First-principles data

(112̄0)-oriented L11 PtPd surface, 8.4 Å thick layer by EAM (force field) → surface energy σ 2.2 J/m2
CsBa₂AsBr₂ (space group No. 38) by PET-OMat-S (machine-learned potential) → cell volume per atom 43 Å³ per atom
theta-Al₂O₃ by PBE+D3(BJ) (remark: doubtful: it includes the strain energy of another functional's geometry) → formation energy per atom -3.1 eV atom⁻¹; vs experimental value: Al2O3 (α, R-3c): formation enthalpy -1675.7 kJ/mol, or -3.4735 eV/atom
(110)-oriented TiCoCuAl surface (space group No. 25), 6.5 Å thick layer by r²SCAN → workfunction 4.4 eV
(0001)-oriented Sc₂O₃ surface (space group No. 167), 7.2 Å thick layer by PBE → ionization energy 8.3 eV
Ca₂HfZrTe₆ (space group No. 14) by r²SCAN (remark: doubtful: it includes the strain energy of another functional's geometry) → energy relative to the composition-weighted average of CaHfTe₃ and CaZrTe₃ in their Pnma forms -0.492 meV per atom
nevskite (BiSe), Se-site N (NSe) (site 1 of 3), 1 of 18 replaced by PBE+D3(BJ) → lattice parameter a 4.150 Å, lattice parameter c 22.86 Å, average distance from the dopant site to its 3 nearest neighbors 2.284 Å, relative variation of the volume per atom -2.136 %
GeSi5N8 (space group Pm), neutral N vacancy (site 2 of 8), 28-atom cell by PBEsol → avg. 1NN radial relaxation around the defect (+ outward, − inward) -0.088 Å, maximum host-atom displacement Δr_max 0.207 Å
Co₄Al₃Fe (space group No. 229) by PBE → average DOS within approximately ±0.4 eV of the Fermi level 0.483 states/eV per atom, spin polarisation near the Fermi level 26.56 %, largest atomic spin magnetic moment 2.671 μB
(100)-oriented InAl₂SbAs₂ surface (space group No. 44), 8.4 Å thick layer by PBEsol → ionization energy 5.0 eV
AlN (space group Fm-3m), (110) surface, 10.0 Å film by PBE → E_vac − E_CBM 3.4 eV; vs experimental value: AlN (wurtzite, P63mc): electron affinity 1.9 eV (298 K)
(110)-oriented MoReS₂Te₂ surface (space group No. 44), 10.0 Å thick layer by PBE → E_vac − E_CBM 4.5 eV